MgTe (R3m, no. 160) by PET-MAD-S 1.6+D3(BJ) (machine-learned potential) -> lattice thermal conductivity at room temperature, averaged over x, y and z 10.68 W/m·K, lattice contribution to the thermal conductivity normal to the c axis at room temperature 10.76 W/m·K, c-axis phonon thermal conductivity κ_ph at room temperature 10.52 W/m·K, lattice thermal conductivity (κ_xx + κ_yy + κ_zz)/3 at room temperature with one isotope per element 11.07 W/m·K
Cd₂HgS₃ (Imm2, no. 44) by PET-OMAD-S (machine-learned potential) -> lattice thermal conductivity at room temperature, averaged over x, y and z 2.361 W/m·K, lattice thermal conductivity (κ_xx + κ_yy + κ_zz)/3 at room temperature with one isotope per element 2.389 W/m·K
ordered MgS₀.₅Te₀.₅ (I4̄2d, no. 122) by PET-OMAD-S+D3(BJ) (machine-learned potential) -> lattice thermal conductivity at room temperature, averaged over x, y and z 5.401 W/m·K, lattice contribution to the thermal conductivity normal to the c axis at room temperature 5.515 W/m·K, c-axis phonon thermal conductivity κ_ph at room temperature 5.173 W/m·K, lattice thermal conductivity (κ_xx + κ_yy + κ_zz)/3 at room temperature with one isotope per element 5.545 W/m·K
SrMg2Sb2 (P-3m1) by PET-OMat-S (machine-learned potential) -> lattice thermal conductivity at room temperature, averaged over x, y and z 5.351 W/m·K, lattice contribution to the thermal conductivity normal to the c axis at room temperature 5.516 W/m·K, c-axis phonon thermal conductivity κ_ph at room temperature 5.020 W/m·K, lattice thermal conductivity (κ_xx + κ_yy + κ_zz)/3 at room temperature with one isotope per element 5.416 W/m·K